Simulation summary

We ran HISS+SOC on the (010) As$_{2}$In$_{3}$Sb surface [Cmc2$_{1}$] (11.4 Å film) and found that its calculated band gap is 1.2 eV. When the (010) CdCsLiO$_{2}$ surface [P-1] (11.2 Å film) is calculated with HSEsol, the electron affinity is 1.8 eV. When the (100) GeLaNNi$_{2}$ surface [Cmcm] (3.7 Å film) is calculated with PBEsol, the surface energy is 1.5 J/m2. We ran MS0 on a neutral Ca interstitial in CaMn2NAs [Cmcm] (30-atom cell, from the pure elements) (remark: doubtful: it includes the strain energy of another functional's geometry) and found that its formation energy is 5.1 eV. When Y4Zn3Ga [R-3m] is calculated with PBEsol, the formation energy is -0.4 eV/atom. We ran MS0 on neutral antisite vanadium on the tungsten sublattice in V$_{3}$W [P4/mmm] (32-atom cell, W-rich) (remark: doubtful: it includes the strain energy of another functional's geometry) and found that its formation energy is 0.4 eV. We ran PBEsol+DMFT on AgAs$_{8}$La$_{4}$Ni$_{6}$Pd [I-42m] and found that its largest lasting moment of a d shell in the paramagnet is 0.128 μB, its largest instantaneous moment of a d shell is 0.997 μB and its mass enhancement of the quasiparticles is 1.265. We ran AM05 on gallium-site tin (Sn$_{\mathrm{Ga}}$) (10-fold site) in Ga$_{4}$Ir$_{2}$Sc [R-3m] (1 in 16) (remark: doubtful: it includes the strain energy of another functional's geometry) and found that its substitution energy is 0.5 eV. We ran PBEsol on FeGaMn$_{2}$ [F-43m] (remark: doubtful) and found that its elastic constant C12 is 166.8 GPa, its elastic constant C44 is 133.0 GPa, its largest spin moment on one atom is 2.530 μB and its Poisson's ratio (Hill average) is 0.327. We ran LDA on a neutral selenium vacancy (V$_{\mathrm{Se}}$) (site 4 of 7) in CdSe$_{7}$Zn$_{6}$ [R3m] (42-atom cell) and found that its calculated widest gap near the Fermi level is 1.017 eV and its calculated gap between filled and empty levels is 1.017 eV. We ran AM05 on neutral lithium in an interstitial position (Li$_{\mathrm{i}}$) in AlN$_{7}$Sc$_{4}$Y$_{2}$ [R-3m] (42-atom cell, from the pure elements) (remark: doubtful: it includes the strain energy of another functional's geometry) and found that its formation energy is 1.8 eV. When a neutral nitrogen vacancy (V$_{\mathrm{N}}$) (next to 1 Ge and 3 Zr) in Ge$_{2}$N$_{8}$SiZr$_{3}$ [Imm2] (28-atom cell, from the pure elements) is calculated with HSE06 (remark: doubtful: it includes the strain energy of another functional's geometry), the formation energy is 3.0 eV. When Al$_{8}$CoCu$_{5}$Ni$_{2}$ [Amm2] is calculated with PBEsol, the density of states within about 0.4 eV of the Fermi level is 0.250 states/eV per atom and the energy of mixing from NiCu3Al4 and NiCo3Al4 in the Cmmm structure is -18.62 meV/atom. We ran r2SCAN on a neutral nitrogen vacancy (V$_{\mathrm{N}}$) (site 1 of 5) in CHf$_{8}$N$_{7}$ [P2/m] (32-atom cell) and found that its mean outward shift of the defect site's first shell of neighbours is 0.034 Å and its largest shift of a host atom is 0.078 Å. When MnI4 [P-1] is calculated with r2SCAN+rVV10 (remark: doubtful: the moment doesn't fit the electron count, so bands are partly filled on this k-mesh), the largest spin moment on one atom is 3.669 μB. When an ultrathin sheet of stibnite S$_{3}$Sb$_{2}$ [Pnma] (2 layers) is calculated with MACE-MPA-0+D3(BJ) (machine-learned potential), the cleavage energy is 0.5 J/m2.